Computed values

Q: What does DFT (r2SCAN) give for the zirconium tantalum chromium carbide ZrTa<sub>2</sub>CrC<sub>4</sub> [R3m, No. 160]?
A: The density of states within about 0.2 eV of the Fermi level is 0.233 states/eV per atom, the spin polarisation near the Fermi level is 0.57 % and the largest spin moment on one atom is 2.517 μB.

Q: What does hybrid DFT (HSE06) give for Co2NiAl5 [I4mm]?
A: The density of states within about 0.2 eV of the Fermi level is 0.372 states/eV per atom.

Task: estimate the DFT (PBEsol) result for FePt<sub>3</sub>Zn<sub>2</sub> intermetallic [P4/mmm, No. 123].
Answer: density of states within about 0.2 eV of the Fermi level 0.650 states/eV per atom, spin polarisation near the Fermi level -52.59 % and largest spin moment on one atom 3.144 μB

Task: estimate the hybrid DFT (HSE06) result for Co<sub>2</sub>Ni<sub>2</sub>Cu<sub>3</sub> intermetallic [Imm2, No. 44] (uniaxially strained by -1% along [001]).
Answer: density of states within about 0.2 eV of the Fermi level 0.340 states/eV per atom, spin polarisation near the Fermi level -33.91 % and largest spin moment on one atom 2.206 μB

Q: What does DFT (r2SCAN) give for Ba3LaCu4 [P4/mmm] (on the lattice of Ba3LaAu4)?
A: The density of states within about 0.2 eV of the Fermi level is 0.934 states/eV per atom.

Task: estimate the DFT (PBEsol) result for MnFe<sub>3</sub> intermetallic [Pmma, No. 51] (uniaxially strained by +1.5% along [100]).
Answer: density of states within about 0.2 eV of the Fermi level 1.143 states/eV per atom, spin polarisation near the Fermi level 47.96 %, largest spin moment on one atom 2.207 μB, energy relative to the unstrained cell 2.210 meV/atom and uniaxial stress, positive in tension 4.309 GPa

Q: What does SCAN give for ZrSiGe<sub>2</sub> [Pmm2, No. 25]?
A: The density of states within about 0.2 eV of the Fermi level is 0.237 states/eV per atom.

Task: estimate the SG4 result for Nb2TaVGe2 [Immm] (on the lattice of Zr2TaVGe2).
Answer: density of states within about 0.2 eV of the Fermi level 0.670 states/eV per atom

Task: estimate the DFT (r2SCAN) result for Rh<sub>3</sub>NiGa<sub>2</sub> intermetallic [P-3m1, No. 164] (uniaxially strained by -3% along [1-100]).
Answer: density of states within about 0.2 eV of the Fermi level 0.465 states/eV per atom, spin polarisation near the Fermi level -50.91 %, largest spin moment on one atom 0.978 μB, energy relative to the unstrained cell 9.249 meV/atom and uniaxial stress, positive in tension -7.484 GPa

Q: What does BEEF-vdW give for Sc4AsSe3 [I4/mmm]?
A: The density of states within about 0.2 eV of the Fermi level is 0.532 states/eV per atom.

Task: estimate the DFT (PBEsol) result for Fe<sub>2</sub>PtAgNi<sub>4</sub> intermetallic [P4/mmm, No. 123].
Answer: density of states within about 0.2 eV of the Fermi level 0.957 states/eV per atom, spin polarisation near the Fermi level -67.30 %, largest spin moment on one atom 2.963 μB, magnetocrystalline anisotropy (positive for an easy axis) -0.044 meV/atom, magnetocrystalline anisotropy per volume (positive for an easy axis) -0.584 MJ/m³ and orbital moment of the most magnetic element 0.073 μB

Task: estimate the DFT (r2SCAN) result for A15 IrNb<sub>3</sub>.
Answer: density of states within about 0.2 eV of the Fermi level 0.602 states/eV per atom, shear modulus (Hill average) 110.9 GPa, Young's modulus (Hill average) 287.5 GPa, elastic constant C11 446.9 GPa, elastic constant C12 129.1 GPa and elastic constant C44 86.87 GPa